Simulation summary

r²SCAN predicts that monoclinic Cs₂ThCl₄Br₂ in C2/m has a mean Br NN distance of 2.858 Å.
r²SCAN gives triclinic KTlCu₂BrCl₃ in P1 a mean Br NN distance of 2.254 Å.
r²SCAN gives RbCsMgBr3Cl in Imm2 a mean Br NN distance of 2.687 Å.
r2SCAN+D3(BJ) predicts that monoclinic RbTaOBr₄ in C2 has a mean Br NN distance of 2.548 Å.
GGA-PBEsol gives triclinic CsYIn₂Br₅Cl in P1 a mean Br NN distance of 2.790 Å.
r2SCAN+D3(BJ) predicts that triclinic ordered SeIBr₀.₂₅Cl₀.₇₅ in P1 has a mean Br NN distance of 2.941 Å.
r2SCAN+D3(BJ) predicts that triclinic Na₂PtIBr₅ in P1 has a mean Br NN distance of 2.503 Å.
r2SCAN+D3(BJ) gives Au4Se4BrCl3 in P1 a mean Br NN distance of 2.441 Å.
GGA-PBEsol predicts that triclinic CsYIn₂Br₃Cl₃ in P1 has a mean Br NN distance of 2.796 Å.
r²SCAN predicts that triclinic Rb₃LuBr₅Cl in P1 has a mean Br NN distance of 2.753 Å.
r²SCAN predicts that orthorhombic KVBrCl₅ in Imm2 has a mean Br NN distance of 2.477 Å.
HSE06 gives orthorhombic In₂SeBrCl₃ in Fmm2 a mean Br NN distance of 2.613 Å.
HSE06 gives K2OsO2Br2Cl2 in Fmmm a mean Br NN distance of 2.546 Å.
r²SCAN predicts that Cs2NaAlBr3F3 in Fmm2 has a mean Br NN distance of 2.663 Å.